With r²SCAN+rVV10 with HSE06 band edges, we obtain for a tetragonal TiAl$_{3}$ (112)/hexagonal BeO (10$\bar{1}$0) Schottky contact (remark: this method failed a lab check: a barrier's change between two metals on one substrate) a Φ$_{Bn}$ of 4.71 eV and a Φ$_{Bp}$ of 4.88 eV.
Calculations on a-Hf$_{0.5}$Si$_{0.5}$O$_{1.45}$N$_{0.36}$ deposited on GaN with r²SCAN with hybrid band edges (remark: a learned potential made the glass; this method failed a lab check: barrier for electrons) yield a CBO (insulator relative to the semiconductor) of 2.66 eV.
Calculations on a hexagonal AlTi$_{4}$N$_{3}$ (0001)/orthorhombic Sb$_{2}$Se$_{3}$ (101) Schottky contact with r²SCAN+rVV10 with HSE06 band edges (remark: this method failed a lab check: a barrier's change between two metals on one substrate) yield a Φ$_{Bn}$ of 0.828 eV and a Φ$_{Bp}$ of 0.513 eV.
With r²SCAN+rVV10 with HSE06 band edges, we obtain for monolayer PdS2 on NbC(100) (remark: this method failed a lab check: a barrier's change between two contacts, against spectra) a Φ$_{Bn}$ of 0.612 eV and a Φ$_{Bp}$ of 1.63 eV.